DFT results

[r2SCAN with HSE06 band edges] crystalline Cu3Al on top of amorphous ZrO2 (remark: a learned potential made the glass; doubtful): p-type Schottky barrier = 4.00 eV
[r2SCAN+rVV10 with dielectric-dependent hybrid r2SCAN band edges] tetragonal CdSnAs2(110)/cubic CdS(110) junction (remark: not checked against measurements): valence band offset ΔE_v (positive if lower in CdS) = 1.64 eV, conduction band offset ΔE_c (positive if lower in CdS) = -0.77 eV